Computed values

1. HfZrSi2 (hafnium zirconium silicide) (Cmmm): PET-OMAD-S (machine-learned potential) lowest q = 0 optical phonon frequency ν_opt (minus sign if imaginary) -55.05 cm⁻¹
2. SiVN2F2 (Pm): PET-OMat-S (machine-learned potential) lowest q = 0 optical phonon frequency ν_opt (minus sign if imaginary) 113.8 cm⁻¹
3. CdSc2S4 (cadmium scandium sulfide) (I-4): WC lowest q = 0 optical phonon frequency ν_opt (minus sign if imaginary) 66.71 cm⁻¹
4. tetragonal yttrium dicarbide: r2SCAN meta-GGA lowest q = 0 optical phonon frequency ν_opt (minus sign if imaginary) 329.1 cm⁻¹
5. MoTaN2 (molybdenum tantalum nitride) (P63/mmc): MACE-MPA-0 (machine-learned potential) lowest q = 0 optical phonon frequency ν_opt (minus sign if imaginary) 81.06 cm⁻¹
6. marcasite ferrous disulfide (Pnnm), +1% biaxial strain in the (001) plane: DFT (PBE) lowest q = 0 optical phonon frequency ν_opt (minus sign if imaginary) 198.4 cm⁻¹
7. PdNi3GeSi3 (Pm): SevenNet-l3i5 (machine-learned potential) lowest q = 0 optical phonon frequency ν_opt (minus sign if imaginary) 106.5 cm⁻¹
8. HgZnTe2 (mercury zinc telluride) (R3m), +2% biaxial strain in the (0001) plane: Stillinger-Weber (force field) lowest q = 0 optical phonon frequency ν_opt (minus sign if imaginary) 44.07 cm⁻¹
9. PtAgCu2 (P2): EAM (force field) lowest q = 0 optical phonon frequency ν_opt (minus sign if imaginary) 54.72 cm⁻¹
10. Na3Au intermetallic (Fm-3m): PET-OMat-S (machine-learned potential) lowest q = 0 optical phonon frequency ν_opt (minus sign if imaginary) 60.36 cm⁻¹
11. CdF2 (cadmium difluoride) (P6222): DFT (PBEsol) lowest q = 0 optical phonon frequency ν_opt (minus sign if imaginary) -39.08 cm⁻¹, direction-averaged optical dielectric constant 1.758, directionally averaged long-wavelength refractive index 1.326, optical anisotropy Δn (ne − no) 0.008 [observed: CdF2 (C1 (fluorite), Fm-3m): refractive index = 1.56 (at 589 nm); CdF2 (fluorite, Fm-3m): electronic permittivity = 2.4 (80 K)]
12. CdI2-type hafnium(IV) selenide, -3% biaxial strain in the (0001) plane: MACE-MPA-0+D3(BJ) (machine-learned potential) lowest q = 0 optical phonon frequency ν_opt (minus sign if imaginary) 133.3 cm⁻¹
13. Ga2CS (R3m): DFT (PBEsol) lowest q = 0 optical phonon frequency ν_opt (minus sign if imaginary) 100.7 cm⁻¹
14. CdZn5S3Se3 (Cm): Stillinger-Weber (force field) lowest q = 0 optical phonon frequency ν_opt (minus sign if imaginary) 73.35 cm⁻¹
15. CsAsTe2 (P4/mbm): PET-MAD-S 1.6 (machine-learned potential) lowest q = 0 optical phonon frequency ν_opt (minus sign if imaginary) -112.8 cm⁻¹
16. h-BN (P63/mmc), +1.6% uniaxial strain along [11-20], other dimensions held: rev-vdW-DF2 lowest q = 0 optical phonon frequency ν_opt (minus sign if imaginary) 36.64 cm⁻¹
17. Cd2SSe (P3m1), -1.2% biaxial strain in the (0001) plane: DFT (PBE) lowest q = 0 optical phonon frequency ν_opt (minus sign if imaginary) 37.10 cm⁻¹
18. CaSnZr2S6 (calcium tin zirconium sulfide) (P4/mmm): DFT (PBE) lowest q = 0 optical phonon frequency ν_opt (minus sign if imaginary) -137.2 cm⁻¹
19. tungstenite (tungsten(IV) sulfide) (P63/mmc): DFT-LDA lowest q = 0 optical phonon frequency ν_opt (minus sign if imaginary) 28.57 cm⁻¹
20. MgZnO2 (magnesium zinc oxide) (R3m), at 4 GPa: DFT (PBEsol) lowest q = 0 optical phonon frequency ν_opt (minus sign if imaginary) 110.7 cm⁻¹, direction-averaged optical dielectric constant 3.821
21. SnSiO4 (Cmmm), +0.75% biaxial strain in the (010) plane: DFT (PBEsol) lowest q = 0 optical phonon frequency ν_opt (minus sign if imaginary) 147.8 cm⁻¹, direction-averaged optical dielectric constant 4.145
22. Mg3GeZn2O6 (P1): MACE-MPA-0 (machine-learned potential) lowest q = 0 optical phonon frequency ν_opt (minus sign if imaginary) 79.76 cm⁻¹
23. CdZnCl4 (cadmium zinc chloride), sheet, +3.6% biaxial strain in its plane: DFT-LDA lowest q = 0 optical phonon frequency ν_opt (minus sign if imaginary) 58.09 cm⁻¹
24. In2GeSiO7 (Cm): SevenNet-l3i5+D3(BJ) (machine-learned potential) lowest q = 0 optical phonon frequency ν_opt (minus sign if imaginary) 97.93 cm⁻¹
25. Pb2HfTiO6 (lead hafnium titanium oxide) (P4/mmm): DFT (PBE) lowest q = 0 optical phonon frequency ν_opt (minus sign if imaginary) -223.3 cm⁻¹
26. MgCdI4, sheet: PET-OMAD-S (machine-learned potential) lowest q = 0 optical phonon frequency ν_opt (minus sign if imaginary) 44.10 cm⁻¹
27. Sn5C4Ge (Imm2): PET-MAD-S 1.6 (machine-learned potential) lowest q = 0 optical phonon frequency ν_opt (minus sign if imaginary) 68.76 cm⁻¹
28. Rh2NiCu2Al5 (C2/m): SevenNet-0 (machine-learned potential) lowest q = 0 optical phonon frequency ν_opt (minus sign if imaginary) 79.59 cm⁻¹
29. MnB2 (manganese diboride) (P6/mmm): DFT (PBE) (remark: not the ground state) lowest q = 0 optical phonon frequency ν_opt (minus sign if imaginary) 375.4 cm⁻¹
30. ScInO3 (scandium indium oxide) (Cm): r2SCAN meta-GGA lowest q = 0 optical phonon frequency ν_opt (minus sign if imaginary) 67.60 cm⁻¹, direction-averaged optical dielectric constant 4.285, directionally averaged long-wavelength refractive index 2.070
31. TiSiO4 (titanium orthosilicate) (Cmmm), on the lattice of SnSiO4: MACE-MPA-0 (machine-learned potential) lowest q = 0 optical phonon frequency ν_opt (minus sign if imaginary) -65.88 cm⁻¹
32. fluorite-type LuH2 (Fm-3m): r2SCAN meta-GGA lowest q = 0 optical phonon frequency ν_opt (minus sign if imaginary) 999.0 cm⁻¹